Calculated properties

ZB GaAs, P on the Ga site (P_Ga), charge +2, atom: P with 4 As at 2.38 Å, part of the defect by r²SCAN ΔSCF (remark: such values missed their lab check, which had only other elements; the reference defect: metastable, as the same atoms form a lower defect; one k-point can split like atoms by about 0.3 eV) => initial-state term of ΔEB(P 2p) (reference: P on the Ga site, defect charge 0) 1.90 eV